Task: estimate the PET-OMAD-S (machine-learned potential) result for tetragonal BiNbSc [#139].
Answer: volume 21.6 Å^3/atom

Task: estimate the MS1 result for TiNiSi4 [F222] (on the lattice of TiNiGe4).
Answer: near-Fermi-level density of states (DOS, window half-width ≈ 0.2 eV) 0.527 states/eV per atom

Task: estimate the DFT-LDA result for tetragonal Cr<sub>3</sub>Ta<sub>2</sub> [#139] (remark: doubtful: it includes the strain energy of another functional's geometry).
Answer: ΔE<sub>f</sub> 0.02 eV/atom

Q: What does DFT-LDA give for tetragonal PtV [#129]?
A: The near-Fermi-level density of states (DOS, window half-width ≈ 0.2 eV) is 0.856 states/eV per atom and the mean magnitude of the group velocity on the Fermi surface is 3.492 10⁵ m/s.

Task: estimate the HSEsol result for orthorhombic Ni<sub>4</sub>PdCoPt<sub>2</sub>Si<sub>4</sub> [#38] (remark: doubtful: it includes the strain energy of another functional's geometry).
Answer: relative energy E<sub>rel</sub> (reference: I4mm ordering) -8.532 meV per atom

Task: estimate the r2SCAN meta-GGA result for triclinic C<sub>18</sub>H<sub>16</sub>Cl<sub>2</sub>N<sub>4</sub>Pd [#2] (under 1.5 GPa) (remark: doubtful).
Answer: conduction-band effective mass 8.79 m_0

Task: estimate the r2SCAN meta-GGA result for NaBa2Fe2N3 [C2/c].
Answer: maximum spin magnetic moment on a single atom 2.748 μB

Task: estimate the HSE06 hybrid DFT result for cubic NbMnBa<sub>2</sub>O<sub>6</sub> [#225] (FM state).
Answer: calculated energy gap 0.00 eV

Task: estimate the OFR2 result for tetragonal Pd<sub>6</sub>MnTi [#123] (under 10 GPa).
Answer: volume 13.8 Å^3/atom

Q: What does PBEsol+SOC give for tetragonal IrNdSb [#109]?
A: The net spin moment is 1.03 Bohr magnetons per atom.

Q: What does r2SCAN meta-GGA give for monoclinic MoZn<sub>2</sub>O<sub>4</sub> [#15] (uniaxial strain ε = -1.2% along [010])?
A: The m<sub>h</sub>* (harmonic average over directions) is 0.368 m_0, the E(ε) − E(0) is 0.501 meV per atom and the uniaxial stress (tension positive) is -0.894 GPa.

Q: What does EAM (force field) give for Co2Cu3Fe3 [Pm]?
A: The Voigt–Reuss–Hill shear modulus is 44.93 GPa, the polycrystalline Young's modulus (Hill) is 121.3 GPa, the Poisson's ratio (Voigt–Reuss–Hill average) is 0.350, the aggregate compressional wave velocity V<sub>P</sub> is 4.795 km/s, the polycrystalline transverse sound velocity is 2.305 km/s and the Debye temperature derived from elastic moduli is 340.0 K.

Q: What does TM give for CdZn [Pm-3m] (remark: doubtful)?
A: The mean magnitude of the group velocity on the Fermi surface is 12.44 10⁵ m/s.

Q: What does r2SCAN+rVV10 give for SnReSSe3 [Pm]?
A: The volumetric mass density is 6.946 g/cc, the mean nearest-neighbour (NN) spacing is 2.494 Å, the lattice parameter along the a axis is 5.668 Å, the b is 3.640 Å, the lattice constant c is 6.651 Å and the lattice parameter β (conventional cell) is 91.12 deg.

Q: What does HSE06 hybrid DFT give for orthorhombic HgPt<sub>2</sub>Ca<sub>2</sub> [#71]?
A: The bulk modulus B is 79 GPa.

Q: What does MACE-MPA-0 (machine-learned potential) give for tetragonal Ni<sub>6</sub>Ti<sub>4</sub>ScMg [#139] (uniaxial strain ε = -1.6% along [110])?
A: The volume is 14.2 Å^3/atom.